Computed values

compound; system; theory; remark; result
the reaction NH3* → NH2* + H* on Ru(0001) precovered with 1.3 (EtCp) per nm²; 1.59 nm² cell; harmonic transition-state theory on rev-vdW-DF2; this method missed its lab check on clean surfaces' barriers; "log10(k_f/s⁻¹) at 200 °C 1.9; log10(k_f/s⁻¹) at 300 °C 3.8; log10(k_f/s⁻¹) at 400 °C 5.2; log10(k_rev/s⁻¹) at 300 °C, per site at unit coverages 1.6"
the reaction Rh(CH2CHCH2)* + H* → Rh* + CH3CHCH2* on Rh(211); -; harmonic transition-state theory on optB88-vdW//rev-vdW-DF2; the same calculation in rev-vdW-DF2 missed its lab check on barriers; "log10(k_f/s⁻¹) at 200 °C, per site at unit coverages 5.8; log10(k_f/s⁻¹) at 300 °C, per site at unit coverages 7.1; log10(k_f/s⁻¹) at 400 °C, per site at unit coverages 7.9; log10(k_rev/s⁻¹) at 300 °C, per site at unit coverages 10.3"
NH2N(a) → NH2(a) + N(a) on the Mo(110) facet; -; harmonic transition-state theory on optB88-vdW//rev-vdW-DF2; the same calculation in rev-vdW-DF2 missed its lab check on barriers; "log10(k_f/s⁻¹) at 200 °C 8.4; log10(k_f/s⁻¹) at 300 °C 9.3; log10(k_f/s⁻¹) at 400 °C 9.9; log10(k_rev/s⁻¹) at 300 °C, per site at unit coverages -8.5"
the reaction CH3CCH* → CH3CC* + H* on Si-terminated NbSi2(10-12); -; harmonic transition-state theory on RPBE//rev-vdW-DF2; -; "log10(k_f/s⁻¹) at 200 °C -0.3; log10(k_f/s⁻¹) at 300 °C 2.0; log10(k_f/s⁻¹) at 400 °C 3.6; log10(k_rev/s⁻¹) at 300 °C, per site at unit coverages 1.8; log10 of the fraction of gas-phase collisions with the surface that lead to reaction at 300 °C -0.9"
decomposition of MoNCl4* to MoCl4* + N* on the Mo/N-terminated (001) surface of β-Mo2N; -; harmonic transition-state theory on rev-vdW-DF2; "this method missed its lab check on barriers; the program warned about an electronic state; a much lower path may exist"; "log10(k_f/s⁻¹) at 200 °C -3.8; log10(k_f/s⁻¹) at 300 °C -0.9; log10(k_f/s⁻¹) at 400 °C 1.1; log10(k_rev/s⁻¹) at 300 °C, per site at unit coverages -8.7"
the reaction Ta(CH2)* → Ta* + CH2* on Al-terminated Al3Ta(110); -; harmonic transition-state theory on RPBE//rev-vdW-DF2; the saddle has no imaginary mode on a rigid slab; "log10(k_f/s⁻¹) at 200 °C -4.3; log10(k_f/s⁻¹) at 300 °C -1.5; log10(k_f/s⁻¹) at 400 °C 0.5; log10(k_rev/s⁻¹) at 300 °C, per site at unit coverages 5.0"
splitting of chemisorbed HCN into adsorbed CN and a hydrogen adatom on Si-terminated CoSi2(111); -; harmonic transition-state theory on r²SCAN+rVV10//rev-vdW-DF2; the same calculation in rev-vdW-DF2 missed its lab check on barriers; "log10(k_f/s⁻¹) at 200 °C 1.3; log10(k_f/s⁻¹) at 300 °C 3.4; log10(k_f/s⁻¹) at 400 °C 4.9; log10(k_rev/s⁻¹) at 300 °C, per site at unit coverages 4.1; log10 of the fraction of gas-phase collisions with the surface that lead to reaction at 300 °C -0.2"
the reaction SiClF* → SiCl* + F* on Si/Ti-terminated C54-TiSi2(131) (axes a < b < c); -; harmonic transition-state theory on optB88-vdW//rev-vdW-DF2; the same calculation in rev-vdW-DF2 missed its lab check on barriers; "log10(k_f/s⁻¹) at 200 °C 11.3; log10(k_f/s⁻¹) at 300 °C 11.6; log10(k_f/s⁻¹) at 400 °C 11.8; log10(k_rev/s⁻¹) at 300 °C, per site at unit coverages 8.1"
surface reaction IrF6(ads) + BH2(ads) → IrF5(ads) + BH2F(ads) on Ir(111); -; harmonic transition-state theory on rev-vdW-DF2; "this method missed its lab check on barriers; a reactant or product has no intact minimum; further bonds break past the saddle"; "log10(k_f/s⁻¹) at 200 °C, per site at unit coverages 8.4; log10(k_f/s⁻¹) at 300 °C, per site at unit coverages 9.1; log10(k_f/s⁻¹) at 400 °C, per site at unit coverages 9.6"
the reaction Ti(CH3CH(CH3)O)4(NH3)* → Ti(CH3CH(CH3)OH)(CH3CH(CH3)O)3(NH2)* on N/Ti-terminated TiN(100); -; harmonic transition-state theory on rev-vdW-DF2; "this method missed its lab check on barriers; only an estimate, as no saddle converged"; "log10(k_f/s⁻¹) at 200 °C -0.4; log10(k_f/s⁻¹) at 300 °C 2.0; log10(k_f/s⁻¹) at 400 °C 3.6; log10 of the reverse rate coefficient in s⁻¹ at 300 °C 6.6"
the reaction Ti(N(CH3)2)2(C2H5)Cl* → Ti(N(CH3)2)2Cl* + C2H5* on Al-terminated Al3Ti(110); -; harmonic transition-state theory on optB88-vdW//rev-vdW-DF2; the same calculation in rev-vdW-DF2 missed its lab check on barriers; "log10(k_f/s⁻¹) at 200 °C 7.1; log10(k_f/s⁻¹) at 300 °C 8.3; log10(k_f/s⁻¹) at 400 °C 9.1; log10(k_rev/s⁻¹) at 300 °C, per site at unit coverages 3.3"
CF2O(a) → CF2(a) + O(a) on the Cu(111) facet; -; harmonic transition-state theory on RPBE//rev-vdW-DF2; -; "log10(k_f/s⁻¹) at 200 °C -10.9; log10(k_f/s⁻¹) at 300 °C -7.1; log10(k_f/s⁻¹) at 400 °C -4.5; log10(k_rev/s⁻¹) at 300 °C, per site at unit coverages 10.6; log10 of the fraction of gas-phase collisions with the surface that lead to reaction at 300 °C -23.2"
loss of one Cl atom from adsorbed SiCl3N(CH3)2 to the surface, forming SiCl2N(CH3)2* and Cl*, on Si-terminated MoSi2(112) in the tetragonal phase; -; harmonic transition-state theory on r²SCAN+rVV10//rev-vdW-DF2; "the same calculation in rev-vdW-DF2 missed its lab check on barriers; the saddle is mainly another motion than the bond's breaking"; "log10(k_f/s⁻¹) at 200 °C 3.5; log10(k_f/s⁻¹) at 300 °C 5.0; log10(k_f/s⁻¹) at 400 °C 6.1; log10(k_rev/s⁻¹) at 300 °C, per site at unit coverages -7.6; log10 of the fraction of gas-phase collisions with the surface that lead to reaction at 300 °C -4.9"
reaction NH3* + F* → NH2* + HF* on Ru/Si-terminated CsCl-type RuSi(110); -; harmonic transition-state theory on rev-vdW-DF2; this method missed its lab check on barriers; "log10(k_f/s⁻¹) at 200 °C, per site at unit coverages -2.3; log10(k_f/s⁻¹) at 300 °C, per site at unit coverages 0.3; log10(k_f/s⁻¹) at 400 °C, per site at unit coverages 2.2; log10(k_rev/s⁻¹) at 300 °C, per site at unit coverages 10.4"
surface reaction IrCl(CO)3(a) → IrCl(CO)2(a) + CO(a) over Si-terminated IrSi(011) (axes b < a < c); -; harmonic transition-state theory on RPBE//rev-vdW-DF2; it probably has a faster way to split; "log10(k_f/s⁻¹) at 200 °C 12.5; log10(k_f/s⁻¹) at 300 °C 12.6; log10(k_f/s⁻¹) at 400 °C 12.6; log10(k_rev/s⁻¹) at 300 °C, per site at unit coverages 6.7; log10 of the fraction of gas-phase collisions with the surface that lead to reaction at 300 °C 0.0"
CH3CO(a) → CH3C(a) + O(a) on the Pt(111) facet; -; harmonic transition-state theory on r²SCAN+rVV10//rev-vdW-DF2; the same calculation in rev-vdW-DF2 missed its lab check on barriers; "log10(k_f/s⁻¹) at 200 °C -9.1; log10(k_f/s⁻¹) at 300 °C -5.3; log10(k_f/s⁻¹) at 400 °C -2.7; log10(k_rev/s⁻¹) at 300 °C, per site at unit coverages -3.5"
Cl dissociation step SiCl2N(C(CH3)(NCH(CH3)2))(CH(CH3)2)(ad) → SiClN(C(CH3)(NCH(CH3)2))(CH(CH3)2)(ad) + Cl(ad) on the Ni/Si-terminated NiSi(111) slab; -; harmonic transition-state theory on r²SCAN+rVV10//rev-vdW-DF2; "the same calculation in rev-vdW-DF2 missed its lab check on barriers; the barrier may be too low, as DFT didn't follow the whole path"; "log10(k_f/s⁻¹) at 200 °C 10.2; log10(k_f/s⁻¹) at 300 °C 10.6; log10(k_f/s⁻¹) at 400 °C 10.8"
HCN(a) → CH(a) + N(a) on RhAl(110)-Al/Rh; -; harmonic transition-state theory on RPBE//rev-vdW-DF2; -; "log10(k_f/s⁻¹) at 200 °C -6.1; log10(k_f/s⁻¹) at 300 °C -2.8; log10(k_f/s⁻¹) at 400 °C -0.5; log10(k_rev/s⁻¹) at 300 °C, per site at unit coverages 5.2; log10 of the fraction of gas-phase collisions with the surface that lead to reaction at 300 °C -15.0"
surface reaction TaCl* + H* → Ta* + HCl* on the Si-terminated TaSi2(10-12) surface; -; harmonic transition-state theory on rev-vdW-DF2; this method missed its lab check on barriers; "log10(k_f/s⁻¹) at 200 °C, per site at unit coverages -18.3; log10(k_f/s⁻¹) at 300 °C, per site at unit coverages -12.8; log10(k_f/s⁻¹) at 400 °C, per site at unit coverages -9.0; log10(k_rev/s⁻¹) at 300 °C, per site at unit coverages 9.8"
reaction Ta(N(CH3)2)2* + H* → Ta(N(CH3)2)* + HN(CH3)2* on N-terminated ε-TaN(10-11); -; harmonic transition-state theory on optB88-vdW//rev-vdW-DF2; "the same calculation in rev-vdW-DF2 missed its lab check on barriers; the saddle is only one stage's, and another may be higher; DFT didn't follow the whole path"; "log10(k_f/s⁻¹) at 200 °C, per site at unit coverages -9.1; log10(k_f/s⁻¹) at 300 °C, per site at unit coverages -5.2; log10(k_f/s⁻¹) at 400 °C, per site at unit coverages -2.5; log10(k_rev/s⁻¹) at 300 °C, per site at unit coverages 3.9"
reaction Co(iPr-amd)* → Co* + iPr-amd* on Al/Co-terminated CoAl(110); iPr-amd: N,N'-diisopropylacetamidinate; harmonic transition-state theory on optB88-vdW//rev-vdW-DF2; "the same calculation in rev-vdW-DF2 missed its lab check on barriers; the program warned about an electronic state"; "log10(k_f/s⁻¹) at 200 °C 8.0; log10(k_f/s⁻¹) at 300 °C 8.9; log10(k_f/s⁻¹) at 400 °C 9.5; log10(k_rev/s⁻¹) at 300 °C, per site at unit coverages 10.3"
CNH2(a) → CNH(a) + H(a) on NiAl(110)-Al/Ni; -; harmonic transition-state theory on rev-vdW-DF2; this method missed its lab check on barriers; "log10(k_f/s⁻¹) at 200 °C 0.7; log10(k_f/s⁻¹) at 300 °C 2.8; log10(k_f/s⁻¹) at 400 °C 4.2; log10(k_rev/s⁻¹) at 300 °C, per site at unit coverages 0.9"
AlH3Cl* + RuCl3* → RuHCl3* + AlH2Cl* step on the (100) surface of RuAl with Al termination; -; harmonic transition-state theory on optB88-vdW//rev-vdW-DF2; "the same calculation in rev-vdW-DF2 missed its lab check on barriers; a bond is so stretched that an adsorbate may be little more than its pieces; the barrier may be far too high, as the path may not begin at the reactant's lowest pose; no saddle was found on the path"; "log10(k_f/s⁻¹) at 200 °C, per site at unit coverages 5.7; log10(k_f/s⁻¹) at 300 °C, per site at unit coverages 7.3; log10(k_f/s⁻¹) at 400 °C, per site at unit coverages 8.4"